DFT results

Task: estimate the GGA-PBEsol result for the (001) facet of rock-salt hafnium(III) nitride (6.8 Å thick layer).
Answer: work function 2.29 eV
Experiment gives HfN (Fm-3m) a work function of 3.7 eV.